rev-vdW-DF2 run on α-cristobalite SiO2(101) surface with 4.9 single silanol groups per nm², band of the Si-O stretch of OH bonded to Si (the lower in wavenumber of 2 such; one mode per cell) at the reacting site after the step O-SiMe3* + ZrCp(NMe2)3 → O-Zr(C5H5)(NMe2)2* + SiMe3(NMe2) (earlier: SiMe3(NMe2) binds at O-H and loses NMe2 as HNMe2), computational cell 1.6 nm² in area (remark: the product may have lower forms) finished: mean length of the stretching bonds = 1.648 Å